Simulation summary

r2SCAN meta-GGA predicts that Na₂BeGeO₄ (space group Pc) has a mass density of 3.52 g cm⁻³, a ΔE vs. competing phases of 10 meV atom⁻¹ and an E_coh of 4.85 eV per atom.